DFT results

| compound | system | functional | remark | Ta 4f binding energy relative to gas-phase TaF5 (solid referenced to the Fermi level, gas to the vacuum level) [eV] | Ta 4f binding energy shift relative to the average peak position in the electrode interior [eV] |
|---|---|---|---|---|---|
| amorphous Al2O3 between TaN(001) electrodes with 4.8 more O per nm² | Ta atom (bonded to 1 O at 2.04 Å and 5 N at 2.22 to 2.28 Å; in the electrode's outer plane) in a stack | LAK ΔSCF on r²SCAN geometries | atoms' shifts narrowly missed their lab check; one small model of the interface; the stack has a lower, rebuilt form | -11.73 | -0.08 |
| TaC(001)/m-HfO2(001)/TaC(001) MIM structure | Ta atom (bonded to 5 C at 2.16 to 2.29 Å and 1 Hf at 3.08 Å; in the electrode's outer plane) in a stack | LAK ΔSCF on r²SCAN geometries | atoms' shifts narrowly missed their lab check; one small model of the interface | -12.25 | -0.41 |
| a-HfO2 between two TaN(001) contacts (4.8 extra O/nm²) | Ta atom (bonded to 1 O at 1.97 Å and 5 N at 2.17 to 2.25 Å; in the electrode's outer plane) in a stack | r²SCAN ΔSCF | atoms' shifts narrowly missed their lab check; one small model of the interface; the stack has a lower, rebuilt form | -11.43 | 0.43 |